gas-phase reaction TiCpI3 → TiCpI2 + I
functional: a collision-limit estimate on PBE0-D3(BJ)
remark: not checked against measurements
log10 of the upper-bound first-order rate constant (s⁻¹) in the high-pressure limit at 200 °C: -4.7
log10 of the upper-bound first-order rate constant (s⁻¹) in the high-pressure limit at 300 °C: -0.7
log10 of the upper-bound first-order rate constant (s⁻¹) in the high-pressure limit at 400 °C: 2.1

a free-standing (110) film of 8 cation layers cut from polar orthorhombic (Pca21) ZrO2, polar axis c, with 1 × (O replaced by 2 Cl) on each face per 37 Å² cell
functional: one-shot HSE06 on r²SCAN+rVV10 orbitals and geometries
remark: not checked against measurements
surface formation energy (mean of both faces, relative to the crystal and free HCl and H2O at 0 K): 0.43 J/m^2
total energy referenced to the monoclinic (P21/c) bulk crystal and isolated HCl and H2O at T = 0 K: 188.6 meV per cation
bulk energy difference ΔE, parent phase minus monoclinic (P21/c) phase: 62.4 meV per cation
surface reaction energy for HCl on the bare film, per O swapped for 2 Cl with H2O eliminated (negative if downhill): -2.543 eV
ΔIP vs. bare film (bulk VBM reference, mean of both surfaces): 2.67 eV